Calculated properties

SrRuAgP (space group P4/nmm, no. 129), neutral Ru monovacancy (V_Ru), 32 atoms/cell by LAK -> density of states within about 0.4 eV of the Fermi energy 0.433 states/eV per atom
Ca4Bi2O (space group I4/mmm, no. 139) by HSEsol+SOC -> calculated widest band gap in the vicinity of the Fermi level 0.856 eV, calculated energy gap between occupied and unoccupied states 0.856 eV
Sn6As2Se3S (space group P-1) by WC -> density of states within about 0.4 eV of the Fermi energy 0.419 states/eV per atom
ordered HfS0.5Se1.5 (space group Pmn2_1, no. 31) by rVV10 -> V/N 25.4 Å³/atom